First-principles data

At the r²SCAN+U level, the zinc chromium tantalum oxide Zn2CrTa2O8 (space group No. 2) shows an effective hole mass at 26 degrees from the direction perpendicular to the a–c plane of 30 m_e.
According to r²SCAN+rVV10, C13H22O4 (space group No. 2) has a m* of holes at 9° from the a-axis of 8.4 m_e and an effective mass of holes in the [111] direction of 15 m_e.